DFT results

Task: estimate the GGA-PBEsol result for Sc1 Te1 (P63/mmc, hexagonal) (initial structure: P63/mmc).
Answer: ΔEf -1.22 eV per atom